DFT results

rVV10 gives Nb$_2$O$_2$IBr$_3$ (space group P1, No. 1) (+3% uniaxial strain along [010], other dimensions held) (remark: without LO-TO splitting) a highest zone-center phonon of 416 cm-1.
rVV10 gives Sn$_2$ZrSe$_6$ (space group R$\bar{3}$, No. 148) (-3.6% biaxial strain in the (0001) plane) (remark: without LO-TO splitting) a highest zone-center phonon of 239 cm-1.
r2SCAN meta-GGA predicts that Cu$_4$BP (space group P4/mmm, No. 123) has a density of 6.876 g/cm³, a mean distance to the nearest neighbour of 2.212 Å, a lattice constant a of 3.623 Å, a lattice constant c of 5.446 Å and a mean distance from the Cu site to its 10 nearest neighbours of 2.477 Å.
HSE06 hybrid DFT gives wurtzite boron phosphide (space group P6$_3$mc, No. 186) (+2.25% biaxial strain in the (11-20) plane, other dimensions held) a lowest optical phonon at the zone centre (negative if imaginary) of 226.3 cm⁻¹.
vdW-DF2 predicts that barium gallate (BaGa$_2$O$_4$) (space group P2$_1$, No. 4) has a volume of 17.1 Å³/atom.
DFT (PBEsol) gives V$_3$W$_5$ (space group Im$\bar{3}$m, No. 229) (+1.5% biaxial strain in the (110) plane, other dimensions held) a lowest optical phonon at the zone centre (negative if imaginary) of 143.7 cm⁻¹.
MACE-MPA-0 (machine-learned potential) gives TiAg$_2$Au (space group I4/mmm, No. 139) (remark: without LO-TO splitting) a highest zone-center phonon of 199 cm-1.
r2SCAN meta-GGA predicts that Pt$_7$Ni (space group Fm$\bar{3}$m, No. 225) (+2% biaxial strain in the (001) plane, other dimensions held) (remark: without LO-TO splitting) has a highest zone-center phonon of 187 cm-1.